1. monoclinic Fe3RhIr6 in P2_1/m: r2SCAN total DOS at the Fermi energy calculated with SOC 0.75 per eV per atom, cohesive energy with SOC 5.84 eV atom⁻¹